compound, symmetry, theory, direct optical absorption onset E_onset at 1 μm⁻¹ [eV], calculated energy difference ΔE (absorption onset minus band gap) [eV], direct optical absorption onset E_onset at 10 μm⁻¹ [eV], direct-transition absorption coefficient α(589 nm) [per μm], limiting efficiency of a 0.5-micrometre-thick solar cell based on the direct absorption spectrum [%]
KLaCr2O8, P21/c, r²SCAN shifted to the HSE06 gap, 4.17, 0.07, 4.34, 0.00, 0.0
Rb3Cd2F7, I4/mmm, r²SCAN shifted to the HSE06 gap, 6.94, 1.33, 7.56, 0.00, 0.0
C13H16AgClN2, P-1, r²SCAN+rVV10 shifted to the HSE06 gap, 4.67, 0.05, 5.07, 0.00, 0.0
HgHfF6, R-3, r²SCAN shifted to the HSE06 gap, 6.26, 0.60, 6.66, 0.00, 0.0
CaMg6NiO8, P4/mmm, r²SCAN+U shifted to the HSE06 gap, 5.27, 0.37, 5.41, 0.00, 0.0
C11H9FN2O2, P-1, r²SCAN+rVV10 shifted to the HSE06 gap, 4.32, 0.05, 4.38, 0.00, 0.0
C8H16CuN4O2, P-1, r²SCAN+rVV10 shifted to the HSE06 gap, 3.57, 0.04, 4.54, 0.00, 0.2
hexagonal RbMnCl3, P63/mmc, r²SCAN+U+rVV10 shifted to the HSE06 gap, 5.53, 0.02, 5.68, 0.00, 0.0